DFT results

According to r²SCAN, Zn$_{2}$IrMg [I4/mmm] has a volume of 14 A^3/atom. At the r²SCAN level, ZnPtNiCa$_{2}$ [Imm2] shows an E$_{form}$ of -0.6 eV per atom.